Calculated properties

N_S in free-standing monolayer 2H-WS2 under 2% biaxial compressive strain by r²SCAN+rVV10 → most stable charge with Fermi level in mid gap -1 e
an adatom of W on free-standing monolayer WSe2 (2H) under 2% biaxial tension by dielectric-dependent range-separated hybrid r²SCAN → most stable charge with Fermi level in mid gap 0.00 e, highest stable charge 1 e, lowest stable charge -1 e
an adatom of Te on free-standing monolayer 2H-MoS2 by r²SCAN+rVV10 → most stable charge with Fermi level in mid gap 0.00 e
B on N's site beside a vacancy of N in free-standing monolayer h-BN by r²SCAN+rVV10 → most stable charge with Fermi level in mid gap 0.00 e
free-standing 2H-phase MoTe2 monolayer with one Te atom replaced by NO by r²SCAN+rVV10 → most stable charge with Fermi level in mid gap 0.00 e